In on Ir's site in amorphous Ir45Ta55, mean over sites
functional: r2SCAN meta-GGA
remark: not checked against measurements; a learned potential made the glass; some hops end in hardly any well; only 2 sites gave a value; sites were chosen for an easy hop of the host's atom
energy barrier for hopping into an adjacent Ir vacancy: 0.43 eV